DFT results

With HSE, we obtain for tetragonal AlBCu2Se4 [I-4] a calculated electronic band gap of 2.7 eV.